DFT results

crystal; space group; case; theory; remark; result
Zn4AlGaO7; P63/mmc, hexagonal; +3% biaxial strain in the (0001) plane; DFT-HSE06; -; theoretical energy gap 3.0 eV
Ni5CuGa4; P4/mmm, tetragonal; -1.6% biaxial strain in the (001) plane; PET-OMAD-S (machine-learned potential); -; "strain energy per atom 1.287 meV per atom; mean in-plane stress (negative in compression) -0.904 GPa"
SrNa2S2; I4/mmm, tetragonal; -; WC; -; electron band mass 0.24 mₑ
LuCuCoP2; I-4m2, tetragonal; -; WC; -; density of states N(E) averaged over approximately E_F ± 0.2 eV 0.302 states/eV per atom
C2H4P4; Cc, monoclinic; -; r2SCAN+rVV10; -; orientationally averaged effective hole mass (harmonic average) 2.431 mₑ
RbKTiCl6; I-4; -; LAK; doubtful; electron band mass 2.58 mₑ
Mn5CoNi; R3m; +1% biaxial strain in the (0001) plane; MEAM (force field); -; "strain energy per atom 1.989 meV per atom; mean in-plane stress (negative in compression) 2.533 GPa"
Ge3Si2C; P3m1, trigonal; +1.5% uniaxial strain along [0001]; r2SCAN-L; -; density of states N(E) averaged over approximately E_F ± 0.4 eV 0.123 states/eV per atom
HgAt2; I-42d, tetragonal; -; DFT-HSE06; -; theoretical energy gap 1.7 eV
NbMo2SiC4; P3m1, trigonal; P3m1 order with 10% unlike pairs; DFT-PBEsol; -; E_form 0.3 eV atom⁻¹
MgCdZnSe3; P63mc; at 6 GPa; PBEsol+U; -; orientationally averaged effective hole mass (harmonic average) 0.373 mₑ
MoS3; Pnma; -; DFT (LDA); -; electron band mass 1.02 mₑ